{"compound": "clean W(110)", "system": "surface W atom (bonded to 10 W, and to N of the adsorbate; 0.1 Å above the adsorbate-free surface's top heavy atom; one of 2 alike) beside intact adsorbed 1,2,4-triazole, adsorbate coverage of 0.88 per nm²", "method": "r2SCAN on r2SCAN+rVV10 geometries", "ground-state Bader charge of W [e]": 0.32, "Bader charge on core-ionised W, counting the hole's positive charge [e]": -0.25}